| Crystal | Space group | Case | Theory | Remark | Density of states within about 0.2 eV of the Fermi level [states/eV per atom] |
|---|---|---|---|---|---|
| HfRuN2 | P3m1 | on the lattice of HfNbN2 | r2SCAN+rVV10 | doubtful: the cells may differ in a second way, such as a distortion that only some of them made, so their differences needn't come from the stated change | 0.156 |
| Si$_{4}$C$_{3}$Ge | Pmm2 | at 4 GPa | GFN1-xTB (tight binding) | - | 0.141 |